Computed values

Formula & Space group & Functional & Remark & Average electron effective mass [m_0] \\
\hline
Ca3SnSe4 & Cmmm & optB88-vdW & - & 0.29 \\
Pb4Ta2O9 & P63/m & r2SCAN+rVV10 & doubtful & 3.53 \\
Cu2InAlS4 & I-42m & DFT (LDA) & - & 0.12 \\
Zn2Hg2SSeTe2 & Fmm2 & hybrid DFT (HSE06) & - & 0.07 \\
In3Al4SbAs6 & Cm & DFT (PBEsol) & - & 0.05 \\
PdAl2F6 & Fm-3m & DFT (r2SCAN) & - & 1.52 \\
La3LuAu4O4 & I4mm & DFT (r2SCAN) & doubtful: the gap is so narrow that the bands may be inverted & 0.11 \\
Hf3S4Se2 & Cm & vdW-DF-cx & doubtful & 0.54 \\
Zn2PBr & I-42d & TASK & - & 0.24 \\
B5PAsSb3 & R3m & r2SCAN+rVV10 & - & 0.31 \\
RbNaTl2BrCl3 & Pm & DFT (r2SCAN) & - & 0.78 \\
Li2YAlO4 & I-42m & TASK & doubtful & 2.40 \\